Simulation summary

[AM05] AgTl3Te2 (P21/c, no. 14), neutral Tl on the Ag site, supercell size: 24 atoms, reference: pure elements (remark: doubtful: it includes the strain energy of another functional's geometry): E_f = 0.08 eV